DFT results

With r²SCAN, we obtain for Os (osmium) (No. 194) an electronic DOS in a window of about ±0.2 eV centered on the Fermi energy of 0.573 states/eV per atom, an average electron speed at the Fermi level of 8.195 10⁵ m/s, a ħω_p (directional average) of 8.617 eV, a bare in-plane plasma frequency ωp,ab of 8.078 eV, an unscreened plasma frequency along c of 9.605 eV and a bulk resistivity × MFP, directional mean of 5.590 10⁻¹⁶ Ω m². With revPBE, we obtain for Al2Li3 (No. 166) (cell parameters taken from Li3In2) an electronic DOS in a window of about ±0.2 eV centered on the Fermi energy of 0.220 states/eV per atom. Calculations on AlCuPt (No. 156) with RPBE yield an electronic DOS in a window of about ±0.2 eV centered on the Fermi energy of 0.440 states/eV per atom, an average electron speed at the Fermi level of 7.083 10⁵ m/s, a ħω_p (directional average) of 7.021 eV, a bare in-plane plasma frequency ωp,ab of 6.632 eV, an unscreened plasma frequency along c of 7.742 eV and a bulk resistivity × MFP, directional mean of 8.194 10⁻¹⁶ Ω m². Calculations on Cu2Pt (No. 71) with DFT-LDA yield an electronic DOS in a window of about ±0.2 eV centered on the Fermi energy of 0.400 states/eV per atom and an average electron speed at the Fermi level of 6.610 10⁵ m/s.